{"compound": "half-Heusler MgCuSb", "space_group": "F-43m", "system": "(110) surface, 10.9 Å film", "method": "r2SCAN", "specific surface energy [J m-2]": 0.84}
{"compound": "Ta4Co5", "space_group": "I4/mmm", "system": "(100) surface, 16.0 Å film", "method": "WC", "remark": "doubtful: it includes the strain energy of another functional's geometry", "specific surface energy [J m-2]": 3.54}
{"compound": "BaIrO₅", "space_group": "P1̄, no. 2", "system": "(001) surface, 13.2 Å thin film", "method": "HSE06", "remark": "doubtful: it includes the strain energy of another functional's geometry", "specific surface energy [J m-2]": 0.29}
{"compound": "AlGa₅Mn₆", "space_group": "Cmmm, no. 65", "system": "(010) surface, 17.1 Å thin film", "method": "r2SCAN", "specific surface energy [J m-2]": 1.23}